Computed values

When SnGe (space group Imm2) is calculated with PBEsol, the largest Ge–ligand distance in the first coordination shell is 2.649 angstrom.

When an isolated sheet of titanium disulphide is calculated with r²SCAN, the ionization energy is 6.09 eV.